{"formula": "TaNb2N3", "sg": "P-6m2", "xc": "PBE", "remark": "doubtful", "density of states within about 0.2 eV of the Fermi level [states/eV per atom]": 0.085}